Calculated properties

| crystal | symmetry | system | method | remark | result |
|---|---|---|---|---|---|
| orthorhombic intermetallic Cu2Zn3 | Fdd2 | (1 0 0) surface, 4.3 Å film | optB88-vdW | doubtful | density of electronic states g(E) within roughly 0.2 eV on either side of the Fermi level 0.307 states/eV per atom |
| rhombohedral intermetallic CoPdNi5 | R3m | (11-20) surface, 3.8 Å film | GGA-PBEsol | - | density of electronic states g(E) within roughly 0.2 eV on either side of the Fermi level 1.646 states/eV per atom; spin polarization near the Fermi level -77.35 %; largest atomic spin magnetic moment 1.964 μB |
| orthorhombic intermetallic Hf3TiIn | Cmcm | - | r2SCAN+SOC | - | density of electronic states g(E) within roughly 0.2 eV on either side of the Fermi level 0.852 states/eV per atom |
| monoclinic nickel niobium sulfide NiNb2S6 | C2/m | 2D sheet, 1 layer | LDA | - | density of electronic states g(E) within roughly 0.2 eV on either side of the Fermi level 0.204 states/eV per atom |